First-principles data

| Compound | Case | Method | Remark | Result |
|---|---|---|---|---|
| Si(100)-(2×1), with one Cl on each dimer atom | surface Si atom (bonded to 3 Si, and to C of the adsorbate; 1.9 Å below the adsorbate-free surface's top heavy atom) beside reacted InMe3 (split into C2H6ClIn (with Cl from the slab, with no bond to the surface) and CH3 (on Si)), coverage 0.85 per nm² | r2SCAN ΔSCF on r2SCAN+rVV10 geometries | its lab check passed, but had no case like this; other products may be lower | Si 2p3/2 XPS binding energy referred to the vacuum level of the surface before adsorption and calibrated to a single measured peak 105.13 eV; ΔBE(Si 2p3/2) vs. the substrate peak 0.20 eV; Si 2p3/2 XPS shift due to initial-state effects, measured from the substrate's own peak -0.01 eV; final-state contribution to the Si 2p3/2 core-level shift relative to the substrate peak 0.21 eV |
| CH3-functionalized a-SiO2 with 4.1 Si-CH3 sites per nm² | surface Si atom (bonded to 2 O and C, and to O of the adsorbate; 1.8 Å below the adsorbate-free surface's top heavy atom) beside reacted atomic O (turned into CH3O (with CH3 from the slab, on Si)), coverage = 0.69/nm2 | HSE06 ΔSCF on r2SCAN+rVV10 geometries | its lab check passed, but had no case like this; one small patch, and a learned potential made the glass; other products may be lower | Si 2p3/2 XPS binding energy referred to the vacuum level of the surface before adsorption and calibrated to a single measured peak 107.11 eV; ΔBE(Si 2p3/2) vs. the substrate peak -0.99 eV |
| Si-terminated bare CoSi2(111) surface (outermost trilayer Si-Co-Si) | surface Si atom (bonded to 3 Co and 3 Si, and to Co of the adsorbate; 0.1 Å above the adsorbate-free surface's top heavy atom) beside intact adsorbed CoCp(CO)2, coverage = 0.91/nm2 | RPBE ΔSCF on r2SCAN+rVV10 geometries | its lab check passed, but had no case like this; partly dissociated, with a bond stretched by over 18% | EB(Si 2p3/2) (EF = 0, calibrated to one experimental line) 99.18 eV; ΔBE(Si 2p3/2) vs. the substrate peak -0.32 eV |
| bare NiSi(010), in the setting Pnma, whose b is the shortest axis | surface Si atom (bonded to 4 Ni, and to O of the adsorbate; 0.1 Å above the adsorbate-free surface's top heavy atom) beside intact adsorbed W(CO)6, coverage 0.89 per nm² | RPBE ΔSCF on r2SCAN+rVV10 geometries | its lab check passed, but had no case like this; the thin slab distorts; the surface is metastable, as it has a lower form; a bond of the surface opens | EB(Si 2p3/2) (EF = 0, calibrated to one experimental line) 99.80 eV; ΔBE(Si 2p3/2) vs. the substrate peak 0.12 eV |